DFT results

Within r²SCAN, interstitial H in the SiO2/Si(110) interface region (3.0 Å inside a-SiO2 from interface 2, coordinated by 1 O (q = +1) or 1 Si (q = -1)) (remark: one site in one model; one charge is only metastable; its rebonding leaves an atom further out short of a bond; the H stays a proton, with its electrons on the stack's own atoms; the same calculation in HSE06 missed its lab check) is found to have a (+1/0) charge transition level above the Si VBM of 1.07 eV.

an O vacancy near the interface of HfO2/SiO2 on Si(001) (1.7 Å into the amorphous SiO2 from interface 3, the second interface of SiO2 with HfO2, at a site bonded to 2 Si) was studied in TASK (remark: one site in one model; one charge is only metastable; not converged with the cell's size; the same calculation in HSE06 missed its lab check), where its (+2/0) charge transition level above the Si VBM equals -0.22 eV.